Within MACE-MPA-0 (machine-learned potential), monoclinic ordered ZnSn0.75Ge0.25O3 in Cm is found to have a volume of 17.2 Å^3/atom.

Within DFT (PBEsol), CaCoNiAs2 in I-4m2 is found to have a volume of 15.9 Å^3/atom.